Calculated properties

ordered BaHf₀.₅Ti₀.₅O₃ (P4mm); HSE06 hybrid DFT; calculated band-gap energy: 4.05 eV; vs measured: BaHf0.5Ti0.5O3 (alloy, amorphous): optical gap 4.6 eV (film, direct allowed transition fit, spectroscopic ellipsometry)
Rb₂KPuF₆ (C2/m); r2SCAN meta-GGA; splitting between the top valence band and the next same-spin band: 0.17 eV
SrLa₄Y₃Te₈ (R3̄m); r2SCAN+rVV10; wavelength of the reflectance dip: 500 nm; reflectance at the dip minimum: 9 %
La₂YInN (P4/mmm); r2SCAN+rVV10 (remark: metallic, and in good metals electrons carry most of the heat); B/G ratio: 1.52; longitudinal speed of sound: 4.73 km/s; sound velocity v_T (shear mode): 2.80 km/s; average sound velocity: 3.10 km/s; Debye temperature T_D: 315 K; theoretical minimum κ_L: 0.67 W/(m·K)
Ti₂GaC (R3̄m); r2SCAN meta-GGA; free-carrier plasma energy without interband screening: 4.02 eV; minimum Drude plasma frequency over polarization directions: 2.51 eV; energy of the lowest plasmon mode: 16.75 eV; solar absorptance at zero transmittance: 47 %; visible transmittance T_vis at a film thickness of 10 nm: 22 %; energy width ΔE of the hyperbolic window: 0.00 eV
CaAuGa₅ (P4/mmm); r2SCAN meta-GGA; partial DOS of Ca 3d states at E_F per eV and Ca atom: 0.26; partial DOS of Au 5d states at E_F per eV and Au atom: 0.11; partial DOS of Ga 4s states at E_F per eV and Ga atom: 0.099; partial DOS of Ga 4p states at E_F per eV and Ga atom: 0.30
Ge₃Se₄ (C2/m); r2SCAN meta-GGA; mean Bader basin volume V_Bader of Ge: 16.2 Å³; mean Bader basin volume V_Bader of Se: 28.2 Å³
Fe₂RuBr₈ (C2/m); r2SCAN+U+rVV10; ΔH_f: -0.53 eV per atom
Ti₄RuZn₃ (P4/mmm); r2SCAN meta-GGA; L*: 78; CIELAB a*: 0.00; CIE 1976 b* coordinate: 5; chroma C*: 5
Fr₂SnAt₂Cl₂ (I4/mmm); HSE06 hybrid DFT; calculated band-gap energy: 2.05 eV
AgTaO₂(SeO₃) (Pbcm); r2SCAN meta-GGA; mean atomic volume: 14.3 A^3/atom
BaRhSb₂ (Cmcm); r2SCAN+rVV10; elastic constant C44: 26.2 GPa; elastic constant C55: 29.8 GPa; elastic constant C66: 34.3 GPa